{"compound": "Cu4Au3Zn4", "space_group": "Immm", "method": "r2SCAN meta-GGA", "absorption cross section per particle volume (C_abs/V) for a small sphere immersed in water, 400 to 700 nm [μm²/μm³]": 27, "absorption cross section per particle volume (C_abs/V) for a small sphere immersed in water, 700 to 1350 nm [μm²/μm³]": 1.3}
{"compound": "rhombohedral Y8Sn3AsTe4", "space_group": "R-3m", "method": "r2SCAN+rVV10", "absorption cross section per particle volume (C_abs/V) for a small sphere immersed in water, 400 to 700 nm [μm²/μm³]": 14, "absorption cross section per particle volume (C_abs/V) for a small sphere immersed in water, 700 to 1350 nm [μm²/μm³]": 5.6}
{"compound": "orthorhombic LaIn", "space_group": "Cmcm", "method": "r2SCAN meta-GGA", "absorption cross section per particle volume (C_abs/V) for a small sphere immersed in water, 400 to 700 nm [μm²/μm³]": 17, "absorption cross section per particle volume (C_abs/V) for a small sphere immersed in water, 700 to 1350 nm [μm²/μm³]": 4.6}
{"compound": "orthorhombic Sr3Ag4In4", "space_group": "Immm", "method": "r2SCAN meta-GGA", "absorption cross section per particle volume (C_abs/V) for a small sphere immersed in water, 400 to 700 nm [μm²/μm³]": 36, "absorption cross section per particle volume (C_abs/V) for a small sphere immersed in water, 700 to 1350 nm [μm²/μm³]": 4.1}
{"compound": "tetragonal Ag2ZnBi", "space_group": "P4/mmm", "method": "r2SCAN meta-GGA", "absorption cross section per particle volume (C_abs/V) for a small sphere immersed in water, 400 to 700 nm [μm²/μm³]": 10, "absorption cross section per particle volume (C_abs/V) for a small sphere immersed in water, 700 to 1350 nm [μm²/μm³]": 2.4}
{"compound": "cubic Sc6Os7Al16", "space_group": "Fm-3m", "method": "r2SCAN meta-GGA", "absorption cross section per particle volume (C_abs/V) for a small sphere immersed in water, 400 to 700 nm [μm²/μm³]": 21, "absorption cross section per particle volume (C_abs/V) for a small sphere immersed in water, 700 to 1350 nm [μm²/μm³]": 5.2}
{"compound": "Y2Pt2Sn", "space_group": "Cmmm", "method": "r2SCAN meta-GGA", "absorption cross section per particle volume (C_abs/V) for a small sphere immersed in water, 400 to 700 nm [μm²/μm³]": 16, "absorption cross section per particle volume (C_abs/V) for a small sphere immersed in water, 700 to 1350 nm [μm²/μm³]": 7.5}
{"compound": "tetragonal YZnGe2", "space_group": "I4/mmm", "method": "r2SCAN meta-GGA", "absorption cross section per particle volume (C_abs/V) for a small sphere immersed in water, 400 to 700 nm [μm²/μm³]": 14, "absorption cross section per particle volume (C_abs/V) for a small sphere immersed in water, 700 to 1350 nm [μm²/μm³]": 5.8}
{"compound": "ScNiIrZn", "space_group": "Pmmm", "method": "r2SCAN meta-GGA", "absorption cross section per particle volume (C_abs/V) for a small sphere immersed in water, 400 to 700 nm [μm²/μm³]": 15, "absorption cross section per particle volume (C_abs/V) for a small sphere immersed in water, 700 to 1350 nm [μm²/μm³]": 2.7}
{"compound": "trigonal Mg7Ga2", "space_group": "P-31m", "method": "r2SCAN meta-GGA", "absorption cross section per particle volume (C_abs/V) for a small sphere immersed in water, 400 to 700 nm [μm²/μm³]": 5.0, "absorption cross section per particle volume (C_abs/V) for a small sphere immersed in water, 700 to 1350 nm [μm²/μm³]": 1.4}
{"compound": "Zr2TaC3", "space_group": "I4/mmm", "method": "r2SCAN meta-GGA", "absorption cross section per particle volume (C_abs/V) for a small sphere immersed in water, 400 to 700 nm [μm²/μm³]": 12, "absorption cross section per particle volume (C_abs/V) for a small sphere immersed in water, 700 to 1350 nm [μm²/μm³]": 12}
{"compound": "cubic Li", "space_group": "Fm-3m", "method": "r2SCAN meta-GGA", "absorption cross section per particle volume (C_abs/V) for a small sphere immersed in water, 400 to 700 nm [μm²/μm³]": 117, "absorption cross section per particle volume (C_abs/V) for a small sphere immersed in water, 700 to 1350 nm [μm²/μm³]": 0.73}